Compound; Space group; Method; Density of states at the Fermi level [per eV per atom]
NaBa2Ag2; P4/mbm; r2SCAN; 0.62